Crystal	Space group	Case	Method	Result
ZnMgNa2	P63/mmc, no. 194	at the lattice parameters of Na2MgCd	DFT-LDA	mean nearest-neighbour (NN) spacing 3.005 Å; mean distance d_avg of the 11 nearest atoms from the Zn site 3.163 Å
SiO2	P42/mnm	on the lattice of GeO2	GGA-PBEsol	mean nearest-neighbour (NN) spacing 1.863 Å; mean distance d_avg of the 6 nearest atoms from the Si site 1.893 Å
Cu2MgS2	P-4m2, no. 115	at the lattice parameters of MgCu2Se2	GGA-PBE	mean nearest-neighbour (NN) spacing 2.542 Å; mean distance d_avg of the 6 nearest atoms from the S site 2.547 Å
Tl2ClI	-	two-dimensional structure, biaxial in-plane strain ε = +1.5%	GGA-PBE	mean nearest-neighbour (NN) spacing 3.123 Å; distance between the outermost atomic planes 3.269 Å; smallest first-neighbour distance of thallium 2.977 Å; longest center-to-vertex distance in the Tl coordination polyhedron 3.484 Å
Zr2LaKO6	Pmma, no. 51	+1.5% biaxial strain parallel to (001), zero out-of-plane strain	GGA-PBE	mean nearest-neighbour (NN) spacing 2.208 Å; smallest first-neighbour distance of oxygen 2.075 Å; longest center-to-vertex distance in the O coordination polyhedron 2.398 Å
NbSeSCl2	-	two-dimensional structure	GGA-PBEsol	mean nearest-neighbour (NN) spacing 2.377 Å; distance between the outermost atomic planes 4.343 Å; cell parameter a 6.183 Å; unit cell dimension b 11.15 Å; mean distance d_avg of the 2 nearest atoms from the Cl site 2.562 Å
InAl2N3	Immm, no. 71	at the lattice parameters of Sc2InN3	GGA-PBEsol	mean nearest-neighbour (NN) spacing 2.150 Å; mean distance d_avg of the 6 nearest atoms from the Al site 2.227 Å
Zn3GeO4	R3m, no. 160	+1.5% biaxial strain parallel to (0001), zero out-of-plane strain	r2SCAN+rVV10	mean nearest-neighbour (NN) spacing 1.980 Å; smallest first-neighbour distance of germanium 1.955 Å; longest center-to-vertex distance in the Ge coordination polyhedron 1.997 Å
ScB2N3	Cm	on the lattice of AlB2N3	PBE+D3(BJ)	mean nearest-neighbour (NN) spacing 1.581 Å; mean distance d_avg of the 3 nearest atoms from the Sc site 2.025 Å
GaIn4P5	Cm, no. 8	+3% biaxial strain parallel to (010), zero out-of-plane strain	DFT-LDA	mean nearest-neighbour (NN) spacing 2.497 Å; smallest first-neighbour distance of indium 2.551 Å; longest center-to-vertex distance in the In coordination polyhedron 2.598 Å
Ga2Li3	R-3m, no. 166	at the lattice parameters of Li3Al2	r2SCAN meta-GGA	mean nearest-neighbour (NN) spacing 2.721 Å; mean distance d_avg of the 14 nearest atoms from the Ga site 2.928 Å
CdMgSSe	Pmm2, no. 25	-3% biaxial strain parallel to (001), zero out-of-plane strain	GGA-PBEsol	mean nearest-neighbour (NN) spacing 2.452 Å; smallest first-neighbour distance of selenium 2.503 Å; longest center-to-vertex distance in the Se coordination polyhedron 2.570 Å
SnTiSr2O6	I4/m, no. 87	at the lattice parameters of Sr2HfSnO6	GGA-PBE	mean nearest-neighbour (NN) spacing 2.162 Å; mean distance d_avg of the 6 nearest atoms from the Ti site 2.015 Å
GaIn2ScO6	R3, no. 146	+2% [1-100] uniaxial strain, lateral dimensions fixed	GGA-PBEsol	mean nearest-neighbour (NN) spacing 2.041 Å; smallest first-neighbour distance of scandium 2.056 Å; longest center-to-vertex distance in the Sc coordination polyhedron 2.201 Å
AlScN2	Cm, no. 8	at the lattice parameters of ScGaN2	DFT-LDA	mean nearest-neighbour (NN) spacing 1.951 Å; mean distance d_avg of the 4 nearest atoms from the Al site 1.948 Å
YAg3Br6	Fm-3m, no. 225	at the lattice parameters of Na3YBr6	r2SCAN meta-GGA	mean nearest-neighbour (NN) spacing 3.007 Å; average distance from the Ag site to its first coordination shell 3.710 Å
tetragonal SnK2Cl6	-	+3% [001] uniaxial strain, lateral dimensions fixed	r2SCAN meta-GGA	mean nearest-neighbour (NN) spacing 2.641 Å; smallest first-neighbour distance of tin 2.442 Å; longest center-to-vertex distance in the Sn coordination polyhedron 2.469 Å
GeSi3O8	C2, no. 5	-2.25% biaxial strain parallel to (001), zero out-of-plane strain	GGA-PBEsol	mean nearest-neighbour (NN) spacing 1.634 Å; smallest first-neighbour distance of oxygen 1.620 Å; longest center-to-vertex distance in the O coordination polyhedron 1.743 Å
SiSn	P3m1, no. 156	+2% biaxial strain parallel to (11-20), zero out-of-plane strain	GGA-PBEsol	mean nearest-neighbour (NN) spacing 2.548 Å; smallest first-neighbour distance of silicon 2.380 Å; longest center-to-vertex distance in the Si coordination polyhedron 2.629 Å
Ga10Ni2ScY	Pmmm, no. 47	strained +1.5% in shear between [100] and [001]	DFT-LDA	mean nearest-neighbour (NN) spacing 2.532 Å; smallest first-neighbour distance of scandium 2.836 Å; longest center-to-vertex distance in the Sc coordination polyhedron 2.887 Å
Ru3NbTa2	P4/mmm, no. 123	strained +1.5% in shear between [100] and [001]	GGA-PBEsol	mean nearest-neighbour (NN) spacing 2.673 Å; smallest first-neighbour distance of ruthenium 2.627 Å; longest center-to-vertex distance in the Ru coordination polyhedron 3.207 Å
Ga5P2Bi3	Imm2, no. 44	-4.5% biaxial strain parallel to (100), zero out-of-plane strain	GGA-PBE	mean nearest-neighbour (NN) spacing 2.464 Å; smallest first-neighbour distance of bismuth 2.645 Å; longest center-to-vertex distance in the Bi coordination polyhedron 2.696 Å
PbMgSSe	Pmm2	on the lattice of PbCdSSe	r2SCAN meta-GGA	mean nearest-neighbour (NN) spacing 2.653 Å; mean distance d_avg of the 4 nearest atoms from the Mg site 2.592 Å
MoSi3C4	Cm, no. 8	-3% [001] uniaxial strain, lateral dimensions fixed	GGA-PBE	mean nearest-neighbour (NN) spacing 1.892 Å; smallest first-neighbour distance of carbon 1.845 Å; longest center-to-vertex distance in the C coordination polyhedron 2.114 Å